Ra₂Sc₂O₅ (space group Pbam) / DFT (r2SCAN) / electrons per atom (filled shells, Sc 3d): 1.3 / band centre from the valence band top (filled shells, Sc 3d): -2.13 eV / electrons per atom (filled shells, O 2p): 5.2 / band centre from the valence band top (filled shells, O 2p): -1.66 eV
Y₅Pa₂O₁₂ (space group C2/m) / hybrid DFT (HSE06) / theoretical least direct gap: 1.67 eV
CeMg₂H₇ (space group P4₁2₁2) / DFT (r2SCAN) / gap slope with pressure: -21.2 meV/GPa / theoretical gap slope with log volume: 1.46 eV / theoretical least direct gap slope with log volume: 1.08 eV / log moment slope with log volume: 0.07 / hydrostatic bulk modulus: 68.8 GPa
Bi₂₅GaO₃₉ (space group P1) / DFT (r2SCAN) / electrons per atom (filled shells, Bi 6s): 1.7 / band centre from the valence band top (filled shells, Bi 6s): -8.20 eV / electrons per atom (filled shells, Bi 6p): 1.4 / band centre from the valence band top (filled shells, Bi 6p): -3.36 eV / electrons per atom (filled shells, Ga 4s): 0.5 / band centre from the valence band top (filled shells, Ga 4s): -5.11 eV
TaP₄S₆Cl₅ (space group P1̄) / r²SCAN+rVV10 / mean Bader charge (Ta): 2.56 e / mean Bader charge (P): 0.94 e / mean Bader charge (S): -0.60 e / mean Bader charge (Cl): -0.55 e
LaBeTiN₃ (space group P2₁/m) / DFT (r2SCAN) / distance to the next valence band: 0.07 eV
Cs₃Sr₂UO₆ (space group C2/m) / r²SCAN+U / formation energy: -2.72 eV per atom
La10Sb3Te3 (space group P-62m) / r²SCAN+rVV10 / resistivity times mean free path along worst axis: 40.5 ×10⁻¹⁶ Ω m²
SrZn(CN₂)₂ (space group Cmcm) / DFT (r2SCAN) / field gradient Vzz (Sr): -6.40 ×10²¹ V/m² / field gradient's asymmetry (Sr): 0.83 / quadrupole coupling size (Sr): 47.2 MHz / highest NQR line (Sr): 7.41 MHz / field gradient Vzz (Zn): -2.68 ×10²¹ V/m² / field gradient's asymmetry (Zn): 0.67
IrAgZn₄ (space group C2/m) / DFT (r2SCAN) / permittivity at 633 nm (ε1): -7.5 / permittivity at 633 nm (ε2): 13
BaSrIr₂N₂ (space group P4̄m2) / DFT (r2SCAN) / resistivity times mean free path along worst axis: 77.6 ×10⁻¹⁶ Ω m²
Sr2PtAu (space group P21/m) / DFT (r2SCAN) / width of hyperbolic range: 0.00 eV / mean interband ε2 from 800 to 2500 nm: 7.1
LiCaUF8 (space group I-4) / hybrid DFT (HSE06) / sizes of the largest moments within atomic spheres (U): 0.87 μB
BaPdSb (space group I4₁md) / r²SCAN+rVV10 / quadrupole coupling size (Pd): 157 MHz / highest NQR line (Pd): 47.1 MHz / field gradient Vzz (Sb): -8.28 ×10²¹ V/m² / field gradient's asymmetry (Sb): 0.33 / quadrupole coupling size (Sb): 109 MHz / highest NQR line (Sb): 31.9 MHz
Ti₂Ir₂GaAl (space group P6̄m2) / DFT (r2SCAN) / volume: 14.8 Å³ per atom
Ba₂VBr₆ (space group P2₁/c) / hybrid DFT (HSE06) / sizes of the largest moments within atomic spheres (V): 2.57 μB
YAuP₂ (space group P4/nmm) / DFT (r2SCAN) / interband ε2 (3 eV): 11 / interband ε2 (5 eV): 8.1
Au9Sn (space group C2/m) / DFT (r2SCAN) / mean Bader basin volume (Au): 18.2 Å³ / mean Bader basin volume (Sn): 16.8 Å³
Zr₄PTe₄ (space group C2/m) / r²SCAN+rVV10 / resistivity times mean free path along worst axis: 200 ×10⁻¹⁶ Ω m²
Mg3Sn2 (space group R-3c) / DFT (r2SCAN) / mean Bader charge (Mg): 1.50 e / mean Bader charge (Sn): -2.24 e
AgZnInSe₃ (space group Cm) / DFT (r2SCAN) / r2SCAN gap without the coupling: 0.41 eV
Sr₃Cu₄Si₂ (space group C2/m) / DFT (r2SCAN) / volume: 21.1 Å³ per atom
Hf₂Pd₃Au₄ (space group C2/m) / DFT (r2SCAN) / states at the Fermi level: 0.29 per eV per atom
CoMnFe(PO₄)₃ (space group Pm) / r²SCAN+U / other spins edge below the valence band top: 0.02 eV / other spins edge above the conduction band bottom: 0.13 eV
Ac(CN₂)Cl (space group P2₁/m) / DFT (r2SCAN) / field gradient Vzz (Ac): -26.7 ×10²¹ V/m² / field gradient's asymmetry (Ac): 0.13 / field gradient Vzz (C): -4.10 ×10²¹ V/m² / field gradient's asymmetry (C): 0.15 / field gradient Vzz (Cl): -2.00 ×10²¹ V/m² / field gradient's asymmetry (Cl): 0.84
Ba₃MgIn₂ (space group P4/mmm) / DFT (r2SCAN) / states at the Fermi level per eV per atom of its element (Ba 5d): 0.71 / states at the Fermi level per eV per atom of its element (In 5s): 0.045 / states at the Fermi level per eV per atom of its element (In 5p): 0.93
NaLiHSiB₃O₈ (space group P2₁/c) / DFT (r2SCAN) / field gradient Vzz (Na): -1.57 ×10²¹ V/m² / field gradient's asymmetry (Na): 0.50 / quadrupole coupling size (Na): 3.95 MHz / highest NQR line (Na): 2.06 MHz / field gradient Vzz (Li): -0.063 ×10²¹ V/m² / field gradient's asymmetry (Li): 0.77
Li₂NiP₂ (space group P4/mbm) / DFT (r2SCAN) / interband ε2 (3 eV): 14 / interband ε2 (5 eV): 7.2
ScZrNi₄Al₂ (space group P6̄m2) / DFT (r2SCAN) / volume: 14.4 Å³ per atom
LaGdS₂ (space group R3̄m) / DFT (r2SCAN) / field gradient Vzz (La): -2.22 ×10²¹ V/m² / field gradient's asymmetry (La): 0.01 / quadrupole coupling size (La): 11.0 MHz / highest NQR line (La): 2.37 MHz / field gradient Vzz (Gd): 1.21 ×10²¹ V/m² / field gradient's asymmetry (Gd): 0.23
C₁₆H₁₄N₂O₄S (space group P1̄) / r²SCAN+rVV10 / theoretical band gap: 2.35 eV
Ag₃Po₂Cl₂ (space group C2/m) / r²SCAN+rVV10 / formation energy: -0.32 eV per atom